atomic O adsorbed on α-quartz SiO2(10-10) with 7.6 vicinal silanols per nm², coverage 0.76 per nm² by r2SCAN+rVV10 (remark: at best metastable, as a reacted form is lower in r2SCAN+rVV10; a bond of the surface opens) → shortest O-Si bond length between adsorbate and surface 1.66 Å, shortest O(ads)–O(surf) bond 1.49 Å
gas-phase dissociative ionization e⁻ + VCl3(SMe) → VCl2(SMe)⁺ (rearranged) + Cl + 2 e⁻ by ωB97M-V//ωB97X-D3(BJ) (remark: not checked against measurements) → reaction threshold energy from thermochemistry at 0 K 11.82 eV
gas-phase dissociation InMe(iPr) → In(iPr) + CH3 by CCSD(T)//ωB97X-D3(BJ) (remark: not checked against measurements) → BDE at 0 K 1.11 eV
Cu3Al intermetallic (Pmmn), Cu-site vacancy, the 2b Cu site, with the a axis shorter than b by RPBE + defect scattering theory (remark: not checked against measurements) → Tr(Δρ_0)/(3c) (c → 0) 2.79 μΩ cm per at.%